Calculated properties

According to r2SCAN+rVV10, GeH4 adsorbed on bare hexagonal La2O3(0001) (coverage 0.83 per nm², intact) has a shortest bond length between an H atom of the adsorbate and an La atom of the surface of 2.81 Å and a largest change in Ge-H bond length on adsorption of 0.008 Å.